Simulation summary

DFT-PBEsol run on In₇NP₆ (space group R3m) (remark: without LO-TO splitting) finished: maximum zone-center phonon frequency (no LO-TO splitting) = 492 cm⁻¹
DFT (LDA) run on Zn₂Pb₃Te₅ (space group I4̄m2) finished: atomic volume = 37 Å^3/atom
DFT-HSE06 run on LiOH (space group Ama2) finished: computed electronic band gap = 6.6 eV
PET-MAD-S 1.6 (machine-learned potential) run on cristobalite-type BAsO₄, +2.4% biaxial (110) strain at constant perpendicular cell length finished: softest optical mode frequency at q = 0 (negative if unstable) = 197.9 cm⁻¹